Calculated properties

When a loss peak (mostly the O-H stretch of OH bonded to Ga) in the infrared difference spectrum (after less before, reacting groups only, field normal to the surface, 20 cm-1 line width) of the step O-H* + O-Si(SiCl3)Cl2* → (O)2Si(SiCl3)Cl* + HCl (earlier: Si2Cl6 binds at O-H and loses Cl as HCl; SiCl3 = trichlorosilyl) on amorphous InGaZnO4 with 6.9 OH per nm² (1.2 nm² cell) is calculated with r2SCAN+rVV10 (remark: such values missed their lab check in r2SCAN+rVV10; one small patch, and a learned potential made the glass; the product may have lower forms), the harmonic wavenumber is 3793 cm-1.

We ran DFT-PBEsol on the band of the rock of CH3 bonded to C (mixed with the rock of CH2 bonded to C and N; the lower in wavenumber of 2 such; 2 modes per cell) at the reacting site after the step N-H* + Hf(NEtMe)4 → N-Hf(NEtMe)3* + HNEtMe on dimerized Si(100)-(2×1) slab with one Si–NH$_2$ and one Si–H bond per dimer (all Si–NH$_2$ on the same side of the row) (cell area 1.2 nm²) (remark: the product may have lower forms) and found that its harmonic wavenumber (intensity-weighted mean) is 755 cm-1.

We ran r2SCAN+rVV10 on the band of the Si-O stretch of OH bonded to Si (mixed with the bend of CH bonded to two C and Hf; the lower in wavenumber of 2 such; 2 modes per cell) at the reacting site after the step O-H* + HfCp(NMe2)3 → O-Hf(C5H5)(NMe2)2* + HNMe2 on α-cristobalite SiO$_2$(101) surface with 4.9 single silanol groups per nm² (cell area 1.6 nm²) (remark: such values missed their lab check in r2SCAN+rVV10; the product may have lower forms) and found that its harmonic wavenumber (intensity-weighted mean) is 910 cm-1.

When the Al-N pair (Al$_{\mathrm{In}}$–N$_{\mathrm{O}}$) in bixbyite In$_2$O$_3$ (space group Ia-3) (charge +2, C1 symmetry, local vibrational mode: the 3rd highest of 3 found about its light atoms, in a phonon gap) is calculated with RPBE at r2SCAN's lattice (remark: its lab check passed, but had no case like this), the harmonic wavenumber is 273 cm-1.